Computed values

HfO₂:Ca (Pca2₁, 3.12% cation-site substitution, 1.56% of O sites vacant for charge balance), Hf₃₁CaO₆₃ SQS (one configuration), (001) film strained biaxially by +2%, collective polarization reversal, anions crossing the cation planes, Pbcm-mediated by r²SCAN (remark: not checked against measurements) => transition-state energy for polarization switching, relative to the initial polar state 185.8 meV per formula unit, energy of the switched state referenced to the as-built state, dopants staying on the same sites 0.0 meV per formula unit, Ps = ΔP/2 along the c axis 71.1 μC/cm2
boron- and yttrium-codoped wurtzite AlN, with 12.5% and 12.5% of cation sites occupied, respectively, fully relaxed, one Al₃₆B₆Y₆N₄₈ SQS, uniform switching through the layered hexagonal (P6_3/mmc) structure by r²SCAN (remark: not checked against measurements) => transition-state energy for polarization switching, relative to the initial polar state 281.9 meV per formula unit, energy of the switched state referenced to the as-built state, dopants staying on the same sites -19.3 meV per formula unit
polar orthorhombic (Pca21) HfO₂ with In on 6.25% of the cation sites and Ta on 6.25% of the cation sites, stress-free, one SQS (Hf₂₈In₂Ta₂O₆₄), homogeneous switching, polar layers become spacers and spacers become polar by HSE06 on r2SCAN+rVV10 geometries (remark: not checked against measurements; may be too low, as this method's own top may lie elsewhere) => transition-state energy for polarization switching, relative to the initial polar state 35.5 meV per formula unit
polar orthorhombic (Pca21) ZrO2 with Te on 3.12% of the cation sites, stress-free, one quasi-random Zr31TeO64 cell, lowest unconstrained path found for polarization reversal in 32 formula units by GGA-PBEsol (remark: not checked against measurements) => transition-state energy for polarization switching, relative to the initial polar state 44.0 meV per formula unit
wurtzite GaN with Zn on 16.7% of the cation sites and Ta on 8.33% of the cation sites, stress-free, one quasi-random Ga36Zn8Ta4N48 cell, lowest unconstrained path found for polarization reversal in 48 formula units by r2SCAN+rVV10 (remark: not checked against measurements) => transition-state energy for polarization switching, relative to the initial polar state 111.1 meV per formula unit
polar orthorhombic (Pca21) Hf0.5Zr0.5O2 with Al on 3.12% of the cation sites, Y on 3.12% of the cation sites and compensating vacancies on 1.56% of the O sites, stress-free, one quasi-random Hf15Zr15AlYO63 cell, uniform polarization reversal through the tetragonal structure by HSE06 on r2SCAN+rVV10 geometries (remark: not checked against measurements) => transition-state energy for polarization switching, relative to the initial polar state 40.0 meV per formula unit
charge-compensated W-doped polar orthorhombic Hf₀.₅Zr₀.₅O₂ (Pca2_1) with W on 12.5% and vacancies on 6.25% of the cation sites, cell relaxed to zero stress, single Zr₁₄Hf₁₂W₄O₆₄ SQS, all units switched together via the tetragonal structure by r2SCAN+rVV10 (remark: not checked against measurements; the polar phase is strongly distorted; the tetragonal structure is distorted) => transition-state energy for polarization switching, relative to the initial polar state 68.1 meV per formula unit, energy of the switched state referenced to the as-built state, dopants staying on the same sites 24.1 meV per formula unit, Ps = ΔP/2 along the c axis 37.7 μC/cm2
charge-compensated W-doped polar orthorhombic HfO₂ (Pca2_1) with W on 6.25% and vacancies on 3.12% of the cation sites, σ = 0, Hf₂₉W₂O₆₄ SQS (one configuration), homogeneous P reversal through Pbcm, O anions traversing the metal planes by r²SCAN (remark: not checked against measurements) => transition-state energy for polarization switching, relative to the initial polar state 168.0 meV per formula unit, energy of the switched state referenced to the as-built state, dopants staying on the same sites 2.5 meV per formula unit, Ps = ΔP/2 along the c axis 70.3 μC/cm2
wurtzite GaN carrying Mg on the cation sublattice at 8.33% site occupancy and O on the anion sublattice at 8.33% site occupancy, cell relaxed to zero stress, single Ga₄₄Mg₄N₄₄O₄ SQS, lowest-energy polarization inversion path found with no imposed uniformity, 48 f.u. by LDA (remark: not checked against measurements) => transition-state energy for polarization switching, relative to the initial polar state 108.6 meV per formula unit
wurtzite GaN containing 16.7 at.% lanthanum relative to total cations, (0001) film, equibiaxial strain +1%, one SQS realization (Ga₄₀La₈N₄₈), lowest unconstrained path found for polarization switching in 48 f.u. by r²SCAN (remark: not checked against measurements) => transition-state energy for polarization switching, relative to the initial polar state 58.1 meV per formula unit
HfO₂:Mn (Pca2₁, 3.12% cation-site substitution, 1.56% of O sites vacant for charge balance), stress-free, one SQS (Hf₃₁MnO₆₃), homogeneous switching, polar layers become spacers and spacers become polar by r²SCAN (remark: not checked against measurements; another path to the same state is lower) => transition-state energy for polarization switching, relative to the initial polar state 74.2 meV per formula unit
polar Pca2₁ phase of ZrO₂ with 6.25 cat.% Gd and F on 3.12% of anion sites, cell relaxed to zero stress, single Zr₃₀Gd₂O₆₂F₂ SQS, lowest-energy polarization inversion path found with no imposed uniformity, 32 f.u. by HSE06 on r2SCAN+rVV10 geometries (remark: not checked against measurements) => transition-state energy for polarization switching, relative to the initial polar state 35.2 meV per formula unit